Calculated properties

When Ag2CdSiSe3S [P1] is calculated with DFT-r2SCAN, the first-stage gravimetric selenium release capacity is 12.6 %.

When Cu2InAlSe3S [P1] is calculated with DFT-r2SCAN, the first-stage gravimetric selenium release capacity is 14.7 %.